{"compound": "InGaZnO₄", "space_group": "P2/m", "system": "Al–vacancy defect pair (Al_Ga–V_Zn), Ga and Zn ordered in rows, charge -1, spin 1/2, about C1 symmetry, nucleus: O with 2 Ga at 1.87 to 2.15 Å and 2 Zn at 2.00 to 2.03 Å, 2.54 Å from the atom with the most spin", "method": "DFT-HSE06", "remark": "this charge is never the stable one", "net p spin on the atom (in its PAW sphere) [electrons]": 0.063}
{"compound": "a-InGaZnO (In:Ga:Zn = 1:1:4)", "system": "O atom (bonded to 1 Ga and 3 Zn at 1.85 to 2.01 Å), defect-free, quenched sample 2", "method": "r2SCAN with semicore states", "remark": "such values missed their lab check; a learned potential made the glass", "quadrupole coupling C_Q of ¹⁷O [MHz]": 2.10}
{"compound": "a Si dangling bond (backed by three Si) with N in place of the Si near the interface of Al2O3 on Si(001)", "system": "0.6 Å into the Si from interface 2, the lower (001) face of Si against Al2O3", "method": "DFT-HSE06", "remark": "one site in one model", "net spin moment (charge state 0) [μB]": 0.00, "length of the N atom's shortest bond, to Si (charge state 0) [Å]": 1.812, "intrinsic atomic orbital (IAO) charge of the N atom (charge state 0) [e]": -0.99}
{"compound": "the gas-phase dissociative electron attachment e⁻ + HfF(OH)3 → Hf(OH)3 + F⁻", "method": "CCSD(T)//ωB97X-D3(BJ)", "remark": "not checked against measurements", "thermochemical threshold energy at 0 K [eV]": 3.59}
{"compound": "cubic SrTiO₃", "system": "As-for-Sr substitution (As_Sr)", "method": "DFT-r2SCAN", "Bader charge of the As atom (defect charge +1) [e]": 1.81}
{"compound": "polar orthorhombic (Pca21) ZrO2 with Gd on 6.25% of the cation sites and compensating vacancies on 1.56% of the O sites", "system": "(001) film at +2% biaxial strain, one quasi-random Zr30Gd2O63 cell, uniform polarization reversal with the polar and spacer layers swapping roles", "method": "r2SCAN+rVV10", "remark": "not checked against measurements; the path passes a structure below both polar states", "switching barrier [meV per formula unit]": 14.9}
{"compound": "cyclic adsorbate cyclo[C(CH₂CH₂)CH(O)CHCHCHCH] on a Ru(101̄5) slab", "method": "optB88-vdW//rev-vdW-DF2", "remark": "the same calculation in rev-vdW-DF2 missed its lab check", "formation energy (against CH4(g), H2O(g) and H2(g)) [eV]": 5.77}
{"compound": "pristine TiN(100)", "system": "reaction MoO2Br2 → MoO2Br* + Br* at a full inhibitor layer of butanethiol (bound by BuSH → C4H9S* + ½ H2; 5.6 per nm²), less one molecule per cell,, 1.78 nm² cell, gas at 10 Pa", "method": "transition-state theory on rev-vdW-DF2//r2SCAN+rVV10", "remark": "not checked against measurements; from a constrained structure, not a true saddle; its electronic state is in doubt; the inhibitors move aside, over an unknown barrier; the reference layer relaxed to a lower form; the top may be a constrained point on the way into the layer; with estimated vibrations", "log10 of the rate constant of the reaction from the adsorbed state in s⁻¹ (400 °C)": 7.5}
{"compound": "amorphous In-Ga-Zn oxide (In:Ga:Zn = 2:1:2)", "system": "Zn atom (bonded to 4 O; to 5 O without the defect; 3.98 Å from the defect) at an O vacancy holding two H (charge 0; as two H on metals; the missing O was bonded to 2 In and 2 Zn; nearest metals In at 2.2 Å, In at 2.2 Å, Zn at 2.6 Å, Zn at 3.1 Å and In at 3.7 Å)", "method": "DFT-r2SCAN", "remark": "such values missed their lab check; a learned potential made the glass", "quadrupole coupling C_Q of ⁶⁷Zn [MHz]": 28.7, "field-gradient asymmetry η": 0.61}
{"compound": "amorphous In-Ga oxide (In:Ga = 1:2)", "system": "O atom (bonded to 1 In and 2 Ga; 2.94 Å from the defect) at an O vacancy (charge +2; the missing O was bonded to 2 In and 2 Ga; nearest metals In at 2.1 Å, Ga at 2.4 Å, Ga at 2.5 Å, In at 2.5 Å and Ga at 3.6 Å)", "method": "LAK on r2SCAN geometries", "remark": "such values missed their lab check; a learned potential made the glass", "quadrupole coupling C_Q of ¹⁷O [MHz]": 5.04}
{"compound": "adsorbed Cl atom on I-precovered Rh(111), I precoverage 6.0 × 10¹⁴ cm⁻²", "system": "1.01 nm² cell", "method": "RPBE//rev-vdW-DF2", "remark": "the same calculation in rev-vdW-DF2 missed its lab check on clean surfaces", "adsorption energy (negative if bound) [eV]": -2.28, "change in adsorption energy from the clean surface (positive if weaker) [eV]": 0.68}
{"compound": "CH₂OH_ads → CHOH_ads + H_ads on silicon-terminated Mo₅Si₃(110)", "method": "harmonic transition-state theory on r2SCAN+rVV10//rev-vdW-DF2", "remark": "the same calculation in rev-vdW-DF2 missed its lab check on barriers; the barrier may be too low, as DFT didn't follow the whole path", "log10 of the forward rate constant in s⁻¹ (200 °C)": 7.1, "log10 of the forward rate constant in s⁻¹ (300 °C)": 8.2, "log10 of the forward rate constant in s⁻¹ (400 °C)": 9.0, "log10 of the backward rate constant in s⁻¹ (300 °C, per site at unit coverages)": 7.2}